We ran DD-RSH-CAM on a substitutional In impurity at the Hf site in o-HfO2 (space group Pca21) (remark: this method missed its lab check) and found that its (-1/+1) transition level above the valence band is 1.54 eV and its (-1/+1) transition level below the conduction band is 5.58 eV. When a substitutional Pt impurity at the Al site in α-Al2O3 (total magnetic moment 1 μB for q = 0 and 2 μB for q = -1) is calculated with HSE, the (-1/0) acceptor level above the valence band is 4.76 eV and the (-1/0) acceptor level below the conduction band is 3.35 eV.